First-principles data

An ordered monolayer of the carboxylic acid C12H24O3 (R-COOH → RCOO* + H*, R = 11-hydroxyundecyl, H* on a surface anion) on clean monoclinic HfO2(001) (packing density 3.79 molecules/nm², 1 per supercell) was studied in rev-vdW-DF2 (remark: this kind of calculation missed its lab check; such changes were mostly too negative; the surface may rebuild to a lower form; includes a rearrangement of the surface), where its coating-induced vacuum level shift without band bending equals -1.83 eV.

An ordered monolayer of the carboxylic acid C19H38O2 (R-COOH → RCOO* + H*, R = octadecyl, H* on a surface anion) on uncovered (110) surface of SnO2 with the rutile structure (packing density 3.11 molecules/nm², 2 per supercell) was studied in BEEF-vdW on rev-vdW-DF2 geometries (remark: this kind of calculation missed its lab check; sensitive to the slab's thickness; such changes were mostly too negative), where its coating-induced vacuum level shift without band bending equals -1.66 eV.

An ordered monolayer of the phosphonic acid C4H11O3P (R-PO(OH)2 → RPO3H* + ½ H2, R = butyl) on pristine Cu(110) (packing density 3.72 molecules/nm², 1 per supercell) was studied in rev-vdW-DF2 (remark: this kind of calculation missed its lab check; such changes were mostly too negative; a thicker slab binds a little more weakly), where its ΔWF upon coating equals -0.69 eV.

Within BEEF-vdW on rev-vdW-DF2 geometries, an ordered monolayer of the phosphonic acid C6H2F5O3P (R-PO(OH)2 → RPO3H* + ½ H2, R = pentafluorophenyl) on bare Mo(110) (3.58 molecules per nm², 2 per cell) (remark: this kind of calculation missed its lab check; such changes were mostly too negative) is found to have a ΔWF upon coating of -0.61 eV.

An ordered monolayer of the phosphonic acid C7H9O3P (R-PO(OH)2 → RPO3H* + H*, R = benzyl, H* on a surface anion) on clean monoclinic WO3(001) (packing density 1.84 molecules/nm², 1 per supercell) was studied in BEEF-vdW on rev-vdW-DF2 geometries (remark: this kind of calculation missed its lab check; such changes were mostly too negative; protons moved, so the layer isn't quite the equation's product), where its coating-induced vacuum level shift without band bending equals -1.33 eV.

An ordered monolayer of the alcohol C4H10O (R-OH → RO* + ½ H2, R = butyl) on pristine Ir(111) (packing density 3.93 molecules/nm², 1 per supercell) was studied in optB88-vdW on rev-vdW-DF2 geometries (remark: this kind of calculation missed its lab check; such changes were mostly too negative; noisy by about 0.05 eV), where its ΔWF upon coating equals -1.04 eV.

An ordered monolayer of the carboxylic acid C7HF5O2 (R-COOH → RCOO* + H*, R = pentafluorophenyl, H* on a surface anion) on bare monoclinic ZrO2(-111) (3.38 molecules per nm², 3 per cell) was studied in rev-vdW-DF2 (remark: this kind of calculation missed its lab check; such changes were mostly too negative), where its coating-induced vacuum level shift without band bending equals -0.13 eV.

Within optB88-vdW on rev-vdW-DF2 geometries, an ordered monolayer of the alcohol C18H38O (R-OH → RO* + ½ H2, R = octadecyl) on pristine Al(111) (packing density 4.15 molecules/nm², 2 per supercell) (remark: this kind of calculation missed its lab check; such changes were mostly too negative; noisy by about 0.05 eV; a thicker slab binds a little more weakly) is found to have a ΔWF upon coating of -0.78 eV.

Within optB88-vdW on rev-vdW-DF2 geometries, an ordered monolayer of the sulfonic acid C6H6O3S (R-SO3H → RSO3* + H*, R = phenyl, H* on a surface anion) on adsorbate-free GaN(10-10) (packing density 4.06 molecules/nm², 2 per supercell) (remark: this kind of calculation missed its lab check; such changes were mostly too negative) is found to have a coating-induced vacuum level shift without band bending of -1.21 eV.

An ordered monolayer of the carboxylic acid C5H10O2 (R-COOH → RCOO* + H*, R = butyl, H* on a surface anion) on adsorbate-free AlN(10-10) (packing density 2.59 molecules/nm², 2 per supercell) was studied in rev-vdW-DF2 (remark: this kind of calculation missed its lab check; such changes were mostly too negative), where its coating-induced vacuum level shift without band bending equals -1.61 eV.

An ordered monolayer of the carboxylic acid C13H26O2 (R-COOH → RCOO* + ½ H2, R = dodecyl) on bare WC(0001), ending in W (packing density 5.47 molecules/nm², 2 per supercell) was studied in BEEF-vdW on rev-vdW-DF2 geometries (remark: this kind of calculation missed its lab check; such changes were mostly too negative; a carboxylate has bent over, and binds through its carbon too), where its ΔWF upon coating equals -1.15 eV.

An ordered monolayer of the phosphonic acid C4H11O3P (R-PO(OH)2 → RPO3H* + H*, R = butyl, H* on a surface anion) on adsorbate-free RuO2(110) (packing density 2.55 molecules/nm², 1 per supercell) was studied in rev-vdW-DF2 (remark: this kind of calculation missed its lab check; r2SCAN+rVV10's magnetism here may be an artefact; such changes were mostly too negative; without spin, though the layer may be magnetic), where its ΔWF upon coating equals -0.76 eV.

Within optB88-vdW on rev-vdW-DF2 geometries, an ordered monolayer of the carboxylic acid C13H26O2 (R-COOH → RCOO* + H*, R = dodecyl, H* on a surface anion) on bare tetragonal SrTiO3(001), TiO2-ended (packing density 4.95 molecules/nm², 3 per supercell) (remark: this kind of calculation missed its lab check; such changes were mostly too negative) is found to have a coating-induced vacuum level shift without band bending of -0.83 eV.

An ordered monolayer of the silanetriol C6H3F5O3Si (O-H* + R-Si(OH)3 → O-Si(OH)2R* + H2O, R = pentafluorophenyl) on silanol-terminated alpha-quartz SiO2(0001) (9.7 OH nm⁻², all geminal) (packing density 2.44 molecules/nm², 1 per supercell) was studied in optB88-vdW on rev-vdW-DF2 geometries (remark: this kind of calculation missed its lab check; such changes were mostly too negative; the silanes aren't cross-linked), where its coating-induced vacuum level shift without band bending equals 0.10 eV.

Within r²SCAN+rVV10 on rev-vdW-DF2 geometries, an ordered monolayer of the thiol C11H24S (R-SH → RS* + H*, R = undecyl, H* on a surface anion) on bare wurtzite ZnO(10-10) (2.98 molecules per nm², 1 per cell) (remark: this kind of calculation missed its lab check; such changes were mostly too negative) is found to have a coating-induced vacuum level shift without band bending of -1.11 eV.

An ordered monolayer of the alcohol C8H18O (R-OH → RO* + H*, R = octyl, H* on a surface anion) on pristine anatase TiO2(101) (packing density 3.45 molecules/nm², 2 per supercell) was studied in rev-vdW-DF2 (remark: this kind of calculation missed its lab check; such changes were mostly too negative; protons moved, so the layer isn't quite the equation's product), where its coating-induced vacuum level shift without band bending equals -1.82 eV.